Calculated properties

At the rev-vdW-DF2 level, an ordered monolayer of the phosphonic acid C4H11O3P (R-PO(OH)2 → RPO3* + H2, R = butyl) on bare Mo(110) surface (Γ = 4.09 molecules nm⁻², 2/cell) (remark: this kind of calculation missed its lab check) shows a monolayer thickness (from the uncoated surface's top atom to the molecules', not counting H) of 7.0 Å.
According to rev-vdW-DF2, an ordered monolayer of the phosphonic acid C6H7O3P (R-PO(OH)2 → RPO3* + H2, R = phenyl) on bare Cu(111) (3.64 molecules per nm², 1 per cell) (remark: this kind of calculation missed its lab check) has a monolayer thickness (from the uncoated surface's top atom to the molecules', not counting H) of 6.6 Å.
At the rev-vdW-DF2 level, an ordered monolayer of the aminosilane C12H29NSi (O-H* + R-SiMe2(NMe2) → O-SiMe2R* + HNMe2, R = octyl) on OH-terminated α-quartz SiO$_{2}$(0001) with 9.7 geminal OH groups per nm² (Γ = 3.25 molecules nm⁻², 2/cell) (remark: this kind of calculation missed its lab check) shows a monolayer thickness (from the uncoated surface's top atom to the molecules', not counting H) of 8.9 Å.
According to rev-vdW-DF2, an ordered monolayer of the thiol C11H24S (R-SH → RS* + ½ H2, R = undecyl) on bare TiN(100) (3.74 molecules per nm², 1 per cell) (remark: this kind of calculation missed its lab check) has a monolayer thickness (from the uncoated surface's top atom to the molecules', not counting H) of 10.6 Å.
At the rev-vdW-DF2 level, an ordered monolayer of the carboxylic acid C12H24O2 (R-COOH → RCOO* + ½ H2, R = undecyl) on bare W(110) (4.04 molecules per nm², 2 per cell) (remark: this kind of calculation missed its lab check) shows a monolayer thickness (from the uncoated surface's top atom to the molecules', not counting H) of 13.3 Å.
At the rev-vdW-DF2 level, an ordered monolayer of the sulfonic acid C6H6O3S (R-SO3H → RSO3* + H*, R = phenyl, H* on a surface anion) on bare α-Al2O3(0001) (3.41 molecules per nm², 2 per cell) (remark: this kind of calculation missed its lab check) shows a monolayer thickness (from the uncoated surface's top atom to the molecules', not counting H) of 6.2 Å.
According to rev-vdW-DF2, an ordered monolayer of the amine C4H11N (R-NH2 → RNH2*, R = butyl) on adsorbate-free monoclinic HfO$_{2}$(001) surface (Γ = 3.79 molecules nm⁻², 1/cell) (remark: this kind of calculation missed its lab check) has a monolayer thickness (from the uncoated surface's top atom to the molecules', not counting H) of 4.0 Å.
According to rev-vdW-DF2, an ordered monolayer of the alcohol C4H10O (R-OH → RO* + ½ H2, R = butyl) on bare Ru(0001) surface (Γ = 5.29 molecules nm⁻², 1/cell) (remark: this kind of calculation missed its lab check) has a monolayer thickness (from the uncoated surface's top atom to the molecules', not counting H) of 6.1 Å.
At the rev-vdW-DF2 level, an ordered monolayer of the carboxylic acid C13H26O2 (R-COOH → RCOO* + ½ H2, R = dodecyl) on bare Co(0001) surface (Γ = 5.44 molecules nm⁻², 2/cell) (remark: this kind of calculation missed its lab check) shows a monolayer thickness (from the uncoated surface's top atom to the molecules', not counting H) of 16.7 Å.
According to rev-vdW-DF2, an ordered monolayer of the thiol C6H5F9S (R-SH → RS* + H*, R = 1H,1H,2H,2H-perfluorohexyl, H* on a surface anion) on adsorbate-free monoclinic WO$_{3}$(001) surface (Γ = 1.84 molecules nm⁻², 1/cell) (remark: this kind of calculation missed its lab check; protons moved, so the layer isn't quite the equation's product) has a monolayer thickness (from the uncoated surface's top atom to the molecules', not counting H) of 4.5 Å.
According to rev-vdW-DF2, an ordered monolayer of the phosphonic acid C11H25O3P (R-PO(OH)2 → RPO3H* + H*, R = undecyl, H* on a surface anion) on adsorbate-free monoclinic ZrO$_{2}$(-111) surface (Γ = 4.51 molecules nm⁻², 2/cell) (remark: this kind of calculation missed its lab check; a proton has passed between the heads, so the equation gives their average form) has a monolayer thickness (from the uncoated surface's top atom to the molecules', not counting H) of 13.3 Å.
At the rev-vdW-DF2 level, an ordered monolayer of the phosphonic acid C8H19O3P (R-PO(OH)2 → RPO3H* + ½ H2, R = octyl) on bare Ta(110) surface (Γ = 5.21 molecules nm⁻², 2/cell) (remark: this kind of calculation missed its lab check) shows a monolayer thickness (from the uncoated surface's top atom to the molecules', not counting H) of 12.7 Å.
At the rev-vdW-DF2 level, an ordered monolayer of the phosphonic acid C4H11O3P (R-PO(OH)2 → RPO3H* + H*, R = butyl, H* on a surface anion) on unfunctionalized Cu$_{2}$O(111) (Γ = 4.84 molecules nm⁻², 3/cell) (remark: this kind of calculation missed its lab check; a non-stoichiometric surface may be more stable; not every molecule is bonded to the surface; protons moved, so the layer isn't quite the equation's product; includes a rearrangement of the surface) shows a monolayer thickness (from the uncoated surface's top atom to the molecules', not counting H) of 7.7 Å.
At the rev-vdW-DF2 level, an ordered monolayer of the carboxylic acid C7H6O2 (R-COOH → RCOO* + H*, R = phenyl, H* on a surface anion) on TiO$_{2}$(101) (anatase, clean surface) (Γ = 5.17 molecules nm⁻², 2/cell) (remark: this kind of calculation missed its lab check; protons moved, so the layer isn't quite the equation's product) shows a monolayer thickness (from the uncoated surface's top atom to the molecules', not counting H) of 6.3 Å.
According to rev-vdW-DF2, an ordered monolayer of the alkyne C6H10 (Si-H* + R-C≡CH → Si-CH=CHR*, R = butyl) on Si(111), with one H on each top Si atom (3.13 molecules per nm², 2 per cell) (remark: this kind of calculation missed its lab check) has a monolayer thickness (from the uncoated surface's top atom to the molecules', not counting H) of 5.2 Å.
At the rev-vdW-DF2 level, an ordered monolayer of the aminosilane C14H16F17NSi (O-H* + R-SiMe2(NMe2) → O-SiMe2R* + HNMe2, R = 1H,1H,2H,2H-perfluorodecyl) on β-Si$_{3}$N$_{4}$(0001) surface bearing 6.0 OH and 6.0 NH per square nanometer (Γ = 2 molecules nm⁻², 1/cell) (remark: this kind of calculation missed its lab check) shows a monolayer thickness (from the uncoated surface's top atom to the molecules', not counting H) of 10.0 Å.